Computed values

Crystal & Space group & Case & Functional & Surface energy [J/m²] \\
\hline
Cd5STe4 & Imm2 & (100) surface, 6.7 Å film & HSE & 0.27 \\